First-principles data

| formula | system | theory | remark | quadrupole coupling C_Q of ⁶⁷Zn [MHz] |
|---|---|---|---|---|
| low-density amorphous InGaZnO4 (5.24 g/cm³) | Zn atom (bonded to 4 O; to 5 O without the defect; 2.91 Å from the defect) at an O vacancy holding two H (charge +2; as one H on metal and a hydroxyl; the missing O was bonded to 2 In and 2 Zn; nearest metals In at 2.0 Å, In at 2.2 Å, Zn at 2.2 Å, Zn at 2.3 Å and Ga at 3.4 Å) | HSE06 on r2SCAN geometries | such values missed their lab check; a learned potential made the glass | -25.5 |